Computed values

* Ag14InSn in #123, neutral antisite In on the Ag sublattice (site 2 of 5), relative to the pure elements, supercell of 32 atoms: PET-OMat-S (machine-learned potential) formation energy -0.21 eV
* ordered In0.25Al0.75As0.375Sb0.625 in #160, neutral vacancy on the Al sublattice (site 4 of 6), relative to the pure elements, supercell of 48 atoms: SevenNet-0+D3(BJ) (machine-learned potential) formation energy 2.41 eV
* ordered YSc2.5Ga0.5N4 in #21, neutral N self-interstitial, relative to the pure elements, supercell of 32 atoms: HSE06 (remark: doubtful: it includes the strain energy of another functional's geometry) formation energy 1.79 eV
* Hf3PtSe8 in #12, neutral vacancy on the Se sublattice (site 3 of 4), relative to the pure elements, supercell of 36 atoms: rVV10 formation energy 2.53 eV